When GaBNP (P-6m2, No. 187) (+1% (0001) biaxial strain) is calculated with PBE+D3(BJ), the strain normal to the (0001) plane is -0.197 %.